Computed values

We ran r²SCAN on the (111) surface of La2Ni2In [Cmmm] (no spin) and found that its work function is 3.1 eV.

We ran r2SCAN+rVV10 on a (0001)-oriented surface of rhombohedral ZrNBr [R-3m] and found that its ionization energy is 6.5 eV.

We ran r²SCAN on monoclinic RbSiHS [P2_1/m] and found that its volume is 24 Å³/atom.

When tetragonal LaBiOS2 is calculated with r2SCAN+rVV10, the density is 6.26 g/cm³, the energy above competing phases is -5 meV/atom and the cohesive energy is 5.12 eV/atom.

When trigonal Li2RhIr [P-3m1] is calculated with r²SCAN, the volume is 13 Å³/atom.

We ran r2SCAN+rVV10 on a (112)-oriented surface of YLF (LiYF4) (against: GaAs) and found that its semilocal ionisation energy is 9.48 eV and its semilocal electron affinity is 0.59 eV.

We ran r2SCAN+U on rhombohedral CaNiO3 [R-3] and found that its net magnetic moment is 0.0 μB/atom.

We ran our DFT code (PBE) on NbC on nitride planes Al·Al·Al·Ga·Al·Al·Ga·Al·Al·Ga·Al on GaN at −0.5% strain (remark: planes in order from the GaN) and found that its sheet density is 2.39 10¹²/cm², its mean barrier height is 1.69 eV, its least buckling of a nitride plane is 0.59 Å, its depth of the electron gas is 15.6 Å and its subband splitting is 0.336 eV.

When cubic CsRb3F4 [Pm-3m] is calculated with HSE, the computed least direct gap is 7.11 eV.

We ran HSE on hexagonal BaZnGeO4 [P6_3] and found that its computed least direct gap is 4.89 eV.

We ran GGA-PBEsol on tetragonal PdCd [P4/mmm] and found that its formation energy is -0.4 eV/atom.

We ran r2SCAN+rVV10 on Zr2Ga2SiTe [Cmcm] and found that its formation energy is -0.7 eV/atom.

When Si:Al (N_Al = 1×10¹⁵ cm⁻³, strain = +0.35%) is calculated with effective-mass theory with HSE06 parameters and dopant level (remark: the next with an even envelope), the splitting to the next level is 25.6 meV.

We ran r²SCAN on cubic Ca4P6N12Te [I-43m] and found that its net magnetic moment is 0.0 μB/atom.

We ran GGA-PBE on the (100) surface of antiperovskite Sc3InN [Pm-3m] and found that its surface energy is 1.4 J/m2.

When 1T-MnO2 [P-3m1] is calculated with r2SCAN+U, the net magnetic moment is 1.0 μB/atom.

We ran our DFT code (PBE, 216 sites) on VV⁰ in 3C-SiC with back Sn+Ge+Ge at (+0.4, −2, −2)% strain and found that its zero-field splitting D is 1061 MHz, its rhombic splitting E is 85.4 MHz, its contact coupling a of ¹³C at C1 is 87.4 MHz and its dipolar coupling b of ¹³C at C1 is 17.5 MHz.

We ran VASP (r2SCAN) on 1×10¹³ cm⁻³ Mg-doped InP with +0.39% lattice strain and found that its binding energy is 33.6 meV, its rms radius is 2.99 nm and its freeze-out temperature is 40.2 K.

We ran r2SCAN+rVV10 on tetragonal Cs2SnCl4 [I4/mmm] and found that its net magnetic moment is 0.0 μB/atom.

When monoclinic ZnPtV2O8 [C2/m] is calculated with HSE, the computed band gap is 3.4 eV.

We ran our DFT code (PBEsol) on Si: silicon with 2 Cu and 1 H added, and 1 Si removed, in charge state +1, structure 18c901 and found that its energy from the start is -1.44 eV.

We ran r2SCAN+rVV10 on Bi2MgS4 [Cm] and found that its volume is 25 Å³/atom.

We ran GGA-PBE on orthorhombic AgCd4Te5 [Imm2] and found that its density is 5.62 g/cm³, its energy above competing phases is 39 meV/atom, its cohesive energy is 2.10 eV/atom and its states at Fermi level is 0.40 per eV per atom.

We ran r²SCAN on Mg2TiO3 [P63/mmc] and found that its net magnetic moment is 0.0 μB/atom.